First-principles data

crystal & space group & system & functional & remark & result \\
\hline
near-interface C_O in an a-Al$_{2}$O$_{3}$/a-InGaZn$_{4}$O$_{7}$ stack & - & 6.6 Å into the amorphous InGaZn4O7 from interface 1 & HISS & one site in one model; the glass itself may hold the carrier; includes a wider rearrangement of the stack; an unsure charge correction; the same calculation in HSE06 missed its lab check & transition level above valence band of amorphous InGaZn4O7 (+4/+2) 2.69 eV \\
gas-phase ligand-exchange reaction BBr(CH$_{2}$CH$_{3}$)$_{2}$ + Zn(C$_{2}$H$_{5}$)$_{2}$ → B(CH$_{2}$CH$_{3}$)$_{3}$ + Zn(C$_{2}$H$_{5}$)Br & - & - & r2SCAN-D4//ωB97X-D3(BJ) & not checked against measurements & activation enthalpy at 298 K (from separated reactants, singlet path) -6.0 kJ/mol \\
Cr at the Rh(111)/α-quartz SiO$_{2}$(0001) coincidence interface with O-terminated SiO$_{2}$ & - & most stable site, one solute atom per 0.81 nm², matched at 13:4 surface cells, rotated by 13.9°, SiO2 strained by -1.5% and -1.5% & DFT (r2SCAN) & an idealized interface, with no sites tried inside the SiO2 & shortest Cr-O distance from the solute 1.90 Å; shortest Cr-Rh distance from the solute 2.43 Å; Bader charge of the Cr solute 1.57 e; Hirshfeld magnetic moment of the Cr solute 2.94 μB; Voronoi volume of the Cr solute 11.5 Å³ \\
Sn at the Rh(111)/β-Si$_{3}$N$_{4}$(0001) coincidence interface & - & substituting on the most open Rh site, one solute atom per 1.56 nm², matched at 25:3 surface cells, rotated by 30°, Si3N4 strained by 2% and 2% & DFT (r2SCAN) & not checked against measurements; an idealized interface, with no sites tried inside the Si3N4 & segregation energy from a substitutional site in bulk Rh (negative if bound) -0.51 eV \\
V_N–F complex near the Al$_{2}$SiO$_{5}$/GaN(0001) interface & - & 1.5 Å into the GaN from interface 1, the Ga face, (0001), of GaN against Al2SiO5 & DFT (r2SCAN) & one site in one model; the defect moves or rebonds away from this site; includes a wider rearrangement of the stack; not checked against measurements & binding energy (positive if bound) relative to a free F atom (charge +2 before and after) 4.26 eV; binding energy (positive if bound) relative to a free F atom (Fermi level at the VBM of GaN) 2.21 eV; binding energy (positive if bound) relative to a free F atom (Fermi level at mid-gap of GaN) 3.39 eV \\
Langmuir–Hinshelwood step cyclo[CH(O)CHCHCHCH](a) + O(a) → cyclo[CCHCH(O)CHCH](a) + OH(a) over Rh(100) & - & - & r2SCAN+rVV10//rev-vdW-DF2 & not checked against measurements & reaction energy (each species adsorbed separately) 0.42 eV \\
amorphous SiO2 with 1.4 free OH per nm² & - & one impact of a neutral 50 eV Ar atom, incident at 30° from the normal, on a line that passes 1.65 Å from O 0.6 Å below the top and 1.90 Å from Si 1.2 Å below the top, slab at 0 K, depths below the host's highest atom, negative above it & r2SCAN molecular dynamics & one trajectory, not a mean; a learned potential made the glass & kinetic energy of the projectile (at 348.5 fs) 1.66 eV \\
O penetration into Ru(10$\bar{1}$1) & - & 1.5 O atoms/nm², from its most stable site up to 2.15 Å deep to that 2.15 to 4.3 Å deep & r2SCAN+rVV10 + harmonic transition-state theory on rescaled rev-vdW-DF2 geometries and vibrations & the same calculation in rev-vdW-DF2 missed its lab check & log10 of the rate constant in s⁻¹ (200 °C) -12.2; log10 of the rate constant in s⁻¹ (300 °C) -7.8; log10 of the rate constant in s⁻¹ (400 °C) -4.7 \\
(0001) surface of β-Si$_{3}$N$_{4}$ terminated by NH$_{2}$ (6.0 nm⁻²) and NH (6.0 nm⁻²) & - & etch step (*N)2(*NH)SiF + HF(g) → (*N)2SiF2···*NH2 (HF adding across the Si-N back bond (to *NH); biaxially strained by -4%), 1.38 nm² cell & HSE06-D3(BJ)//r2SCAN+rVV10 & not checked against measurements & adsorption energy before reaction (negative if bound) -0.83 eV \\
HfZrO$_{4}$ & Pc & $\mathrm{Ga_{Hf}}$-$\mathrm{N_{O}}$, an ordered alloy, in its lowest form at each charge & hybrid DFT (HSE06) & not checked against measurements & lowest principal value of the elastic dipole (positive if it expands the crystal) (charge -2, Fermi level at the valence band top) -2.3 eV; middle principal value of the elastic dipole (positive if it expands the crystal) (charge -2, Fermi level at the valence band top) 4.3 eV; highest principal value of the elastic dipole (positive if it expands the crystal) (charge -2, Fermi level at the valence band top) 10.0 eV \\
the aqueous cleavage of the Si-N bond of Si(NHSiH3)(NH2)2-NH2 (a cluster model of silicon nitride) by water (helped by NH3) & - & 3 further explicit waters, etchant at 1 mol/L, an alternative to the lowest path found, associative path & ωB97M-V/C-PCM//B3LYP-D4 & this method missed its lab check; ωB97M-V's Si-N barriers are far below those from measured etch rates & Gibbs energy barrier at 25 °C (largest rise from the reactants or any minimum reached first) 78.6 kJ/mol \\
4H-SiC & - & $\mathrm{Be_{Si}}$-$\mathrm{Mg_{Si}}$, 4H polytype, charge -1, spin 1/2, on the hexagonal site of Si and the hexagonal site of Si, about C1 symmetry, nucleus: Be with 3 C at 1.78 to 1.82 Å, part of the defect, 3.61 Å from the atom with the most spin & r2SCAN on HSE06 geometries & may be spin-contaminated & isotropic ⁹Be hyperfine coupling a 0.03 MHz; axial ⁹Be hyperfine coupling b (A∥ = a + 2b) 0.55 MHz; quadrupole coupling eQVzz/h of ⁹Be 1.35 MHz; net spin on the atom (in its Voronoi cell) -0.016 electrons \\
amorphous In-Ga oxide (In:Ga = 3:1) & - & Ga atom (bonded to 4 O at 1.80 to 1.93 Å), defect-free, quenched sample 5 & LAK on r2SCAN geometries & such values missed their lab check; a learned potential made the glass & quadrupole coupling C_Q of ⁷¹Ga 24.2 MHz \\
water-induced rupture of the Ge–Ge bond in the model germanium cluster Ge(GeH$_{3}$)$_{2}$(OH)-GeH$_{3}$ with the aid of H$_{3}$PO$_{4}$ in aqueous medium & - & 3 further explicit waters, etchant at 1 mol/L, direct path with no adduct & ωB97M-V/SMD//B3LYP-D4 & this method missed its lab check & electronic energy of the reactant complex relative to the separated reactants -45.7 kJ/mol; electronic energy of the first transition state relative to the separated reactants (Ge-O forms, Ge-Ge breaks and 2 H transfers) 91.8 kJ/mol; electronic energy of the intermediate relative to the separated reactants (with the bond broken and a new group on the center) 87.6 kJ/mol; electronic energy of the second transition state relative to the separated reactants (3 H transfers) 101.1 kJ/mol; electronic energy of the product complex relative to the separated reactants -39.2 kJ/mol \\
elementary step SiH$_{3}$Cl* → SiH$_{2}$Cl* + H* on the Si termination of tetragonal WSi$_{2}$(112) at 16.9 nm⁻² F precoverage & - & 1.24 nm² cell & harmonic transition-state theory on optB88-vdW//rev-vdW-DF2 & the same calculation in rev-vdW-DF2 missed its lab check on clean surfaces' barriers; the layer has a lower arrangement that the search missed; the barrier may be too high, as the path starts above the reactants' lowest state; the surface itself rearranges; the layer rearranges into a higher form than its reference, and a lower one may exist; may include a further rebuilding of the surface & log10 of the reaction probability per collision from the gas (300 °C, if the layer doesn't block it) -21.6 \\
a-Al$_{2}$O$_{3}$/a-InGaZnO$_{4}$ stack & - & O atom (bonded to 1 H at 0.96 Å, 1 In at 2.14 Å and 1 Zn at 2.26 Å; bonded to the added H; 4.7 Å into the amorphous InGaZnO4 from the interface) at C on O's site with added H (charge +5; 2.7 Å into the amorphous InGaZnO4 from the interface) in a stack & hybrid DFT (HSE06) & one small model of the interface; includes a wider rearrangement of the stack; atoms move off their sites & intrinsic-atomic-orbital (IAO) charge of O (ground state) -0.84 e \\
ferroelectric orthorhombic HfO$_{2}$ & - & $\mathrm{Mg_{Hf}}$-$\mathrm{Sc_{Hf}}$, charge 0, spin 1/2, about C1 symmetry, nucleus: Hf with 7 O at 2.07 to 2.23 Å, 2.12 Å from the atom with the most spin & DD-PBE0 on HSE06 geometries & a lower, rearranged state exists; the electron may be partly the host's own & net spin on the atom (in its Voronoi cell) -0.012 electrons \\
NH2 adsorbed on bare RuO2(110) & - & coverage 0.85 per nm², intact & RPBE & the same calculation in r2SCAN+rVV10 missed its lab check; the slab's magnetism is unchecked & adsorption energy (negative if bound) -2.14 eV \\
bare wurtzite ZnO(10-10) & - & surface Zn atom (bonded to 3 O, and to C of the adsorbate; level with the adsorbate-free surface's top heavy atom) beside the adsorbed product of the step AlMe3 → AlMe2* + Me*, coverage 0.75 per nm² & r2SCAN ΔSCF on r2SCAN+rVV10 geometries & its lab check passed, but had no case like this; the product may have lower forms & core-level Zn 2p3/2 binding-energy shift (relative to the substrate's own line) 0.85 eV; initial-state part of the Zn 2p3/2 shift (relative to the substrate's own line) 0.80 eV; final-state (screening) part of the Zn 2p3/2 shift (relative to the substrate's own line) 0.05 eV \\
the reaction CH3OH* → CH3O* + H* on Ir(111) precovered with 1.9 acac per nm² & - & 1.61 nm² cell, acac: acetylacetonate & r2SCAN+rVV10//rev-vdW-DF2 & the same calculation in rev-vdW-DF2 missed its lab check on clean surfaces' barriers; the barrier may be too high, as the path starts above the reactants' lowest state; any barrier to entering the layer is left out & energy of the transition state relative to the gas-phase reactant -0.15 eV \\
second intermediate in the aqueous cleavage of the Si-N bond of SiH(OH)2-NHSiH3 (a cluster model of silicon nitride) by HO2⁻ (keeping its O-O bond) & - & 3 further explicit waters, etchant at 1 mol/L, associative path; at this point: adduct & B3LYP-D4/C-PCM & - & Si-N distance (bond to the leaving group) 2.147 Å \\
W(001)/orthorhombic Hf$_{0.5}$Zr$_{0.5}$O$_{2}$/W(001) stack & - & Zr atom (bonded to 6 O at 2.07 to 2.53 Å and 1 H at 2.31 Å; bonded to the added H; 2.5 Å into the orthorhombic Hf0.5Zr0.5O2 from the electrode's outer plane that the polarization points away from) at interstitial H (1.5 Å into the orthorhombic Hf0.5Zr0.5O2 from the electrode's outer plane that the polarization points away from) in a stack & r2SCAN ΔSCF & atoms' shifts narrowly missed their lab check; one small model of the interface; a final state screened by an electron from the metal, up to 1 eV under the poorly screened one; the oxide's binding energies are probably too high & difference of the Zr 3d binding energy from that of gaseous ZrF4 (the solid's counted from the Fermi level, and the gas's from the vacuum level) -9.75 eV \\
hydroxylated (111)-oriented slab of bixbyite In$_{2}$O$_{3}$ with 3.4 bridged OH groups per nm² & - & O atom (bonded to C, and to In of the surface) of intact adsorbed HCOOH, coverage 0.56 per nm² & HSE06 ΔSCF on r2SCAN+rVV10 geometries & at best metastable, as a reacted form is lower & core-level O 1s binding energy (from the vacuum level of the adsorbate-free surface, calibrated to one measured line) 535.03 eV; core-level O 1s binding-energy shift (relative to the substrate's own line) 1.21 eV \\
(2×1) Ge(100) with one fluorine atom chemisorbed on each atom of the surface dimers & - & etch step (*Ge)2(*GeF)GeF + MeOH(g) → (*Ge)2(*GeF)Ge(OCH3) + HF(g) (MeOH replacing F), 1.28 nm² cell & transition-state theory on rev-vdW-DF2//r2SCAN+rVV10 & r2SCAN+rVV10 missed its lab check on barriers; the products lie above the transition state & log10 of the rate of crossing the barrier in s⁻¹ (from the gas at 1 Torr, per free site, 250 °C) 4.7; log10 of the rate of crossing the barrier in s⁻¹ (from the gas at 1 Torr, per free site, 600 °C) 3.5; log10 of the rate constant of crossing the barrier in s⁻¹ (from the adsorbed state, 25 °C) 7.7; log10 of the rate constant of crossing the barrier in s⁻¹ (from the adsorbed state, 250 °C) 9.6; log10 of the rate constant of crossing the barrier in s⁻¹ (from the adsorbed state, 600 °C) 10.5 \\
the gas-phase dissociation YEt2(OH)⁻ (rearranged) → YEt2⁻ (rearranged) + OH & - & - & ωB97M-V//ωB97X-D3(BJ) & not checked against measurements & dissociation energy at 0 K 5.12 eV \\
MgZnSe$_{2}$ & P$\bar{4}$m2 & $\mathrm{Rh_{Zn}}$, an ordered alloy & r2SCAN+rVV10 & - & Bader charge of the Rh atom (defect charge +2) 0.42 e; Bader charge of the Rh atom (defect charge +1) 0.43 e; Bader charge of the Rh atom (defect charge 0) 0.45 e; Bader charge of the Rh atom (defect charge -1) 0.21 e \\
reaction Mo(PhMe)2* → Mo(cyclo[C(CH2)CHCHCHCHCH])(PhMe)* + H* on Mo(110) precovered with 9.1 NH per nm² & - & 1.75 nm² cell & optB88-vdW//rev-vdW-DF2 & the same calculation in rev-vdW-DF2 missed its lab check on clean surfaces' barriers; the layer has a lower arrangement that the search missed; the barrier may be too high, as the path starts above the reactants' lowest state; the layer rearranges into a higher form than its reference, and a lower one may exist & activation barrier from the adsorbed reactant 0.95 eV; energy of the transition state less that on the clean surface, both relative to the gas 1.64 eV \\
near-interfacial V_O defect with one H atom added, a-ZrO$_{2}$ on a-Al$_{2}$O$_{3}$ & - & 5.4 Å into the amorphous ZrO2 from interface 1 & hybrid DFT (HSE06) & one site in one model; its depth differs with its charge & net spin moment (charge state 0) 1 μB; length of the H atom's shortest bond, to Zr (charge state 0) 2.014 Å; intrinsic atomic orbital (IAO) charge of the H atom (charge state 0) -0.28 e; largest Hirshfeld spin of one atom, on Zr (charge state 0) 0.25 μB \\
Co at the coincidence interface of Ir(111) with two sheets of graphene & - & one solute atom per 0.83 nm², matched at 13:16 surface cells, rotated by 13.9°, graphene strained by -0.5% and -0.5% & r2SCAN+rVV10 & the same calculation in r2SCAN missed its lab check; an idealized interface, with no sites tried inside the graphene & Rice-Wang change in the work of separation per solute atom (negative if embrittling) (solute on the Ir fracture surface) 0.00 eV; change in the work of separation per area (solute on the Ir fracture surface) 0.00 J/m² \\
initial complex of MoO$_{2}$Cl$_{2}$ with In(CH$_{3}$)$_{3}$ on the gas-phase ligand-exchange pathway to MoO$_{2}$(CH$_{3}$)Cl + In(CH$_{3}$)$_{2}$Cl & - & singlet & ωB97X-D3(BJ) & - & entropy at 298 K and 1 bar relative to the separated reactants -160.4 J/(mol K); total Hirshfeld charge on the first reactant's atoms 0.12 e \\
oxidative addition reaction [Cu(acac)] + Si$_{2}$H$_{6}$ → [Cu(SiH$_{3}$)$_{2}$(acac)] in the gas phase & - & acac: acetylacetonate & PW6B95-D3(BJ)//ωB97X-D3(BJ) & the same calculation in ωB97M-V missed its lab check on transition metals' reaction enthalpies; the bond is only partly broken in the product & reaction enthalpy at 298 K -83.1 kJ/mol \\
NaCl-type MgO with 4 Sc on Mg sites and 2 vacant Mg sites in 16 formula units & - & lowest arrangement found, stress-free, space group C2/m, pseudocubic axes a ≤ b ≤ c, single domain at 0 K and fixed strain & DFT (PBEsol) & the same calculation in r2SCAN+rVV10 missed its lab check; r2SCAN+rVV10 misses the rise in permittivity seen in real (Be,Mg)O films & lowest principal static permittivity 12.4; middle principal static permittivity 13.1; highest principal static permittivity 16.2 \\